DFT results

monoclinic HfO2 in No. 14, Cu at an interstitial site paired with Sn incorporated on the Hf sublattice, charge +3, atom: Sn with 7 O at 2.03 to 2.39 Å, part of the defect | r2SCAN ΔSCF (remark: such values missed their lab check, which had only other elements) | core-level Sn 3d binding-energy shift (relative to Sn on Hf's site at charge 0): 0.71 eV | initial-state part of the Sn 3d shift (relative to Sn on Hf's site at charge 0): 0.74 eV | final-state (screening) part of the Sn 3d shift (relative to Sn on Hf's site at charge 0): -0.03 eV